Computed values

hydroxylated α-cristobalite SiO2(101) (single silanols, 4.9 OH/nm²), surface O atom (bonded to H and Si, and to Zn of the adsorbate; 0.1 Å above the adsorbate-free surface's top heavy atom) beside the adsorbed product of the step O-ZnCl* + H → O-Zn* + HCl (earlier: ZnCl2 binds at O-H and loses Cl as HCl), coverage 0.61 per nm² by PBEsol ΔSCF on r2SCAN+rVV10 geometries (remark: its lab check passed, but had no case like this; the product may have lower forms) → O 1s BE (vs. E_vac of the adsorbate-free surface, one-point calibration to experiment) 539.42 eV, O 1s chemical shift referenced to the substrate's own O 1s line 1.48 eV
hydroxylated m-HfO2(-111) slab with 2.3 singly coordinated and 2.3 bridge-bonded OH groups per nm² of surface, surface O atom (bonded to 2 Hf, and to C of the adsorbate; 0.8 Å below the adsorbate-free surface's top heavy atom) beside intact adsorbed HCHO, coverage 0.76 per nm² by HSE06 ΔSCF on r2SCAN+rVV10 geometries (remark: its lab check passed, but had no case like this; a bond of the surface opens) → O 1s BE (vs. E_vac of the adsorbate-free surface, one-point calibration to experiment) 536.52 eV, O 1s chemical shift referenced to the substrate's own O 1s line 1.32 eV
amorphous Al2O3 with 7.2 OH per nm², surface O atom (bonded to H and Al, and to Al of the adsorbate; 0.5 Å below the adsorbate-free surface's top heavy atom) beside the adsorbed product of the step O-H* + AlMe3 → O-AlMe2* + CH4, coverage 0.90 per nm² by PBEsol ΔSCF on r2SCAN+rVV10 geometries (remark: its lab check passed, but had no case like this; one small patch, and a learned potential made the glass; the surface is metastable, as it has a lower form; the product may have lower forms) → O 1s BE (vs. E_vac of the adsorbate-free surface, one-point calibration to experiment) 538.11 eV, O 1s chemical shift referenced to the substrate's own O 1s line 2.07 eV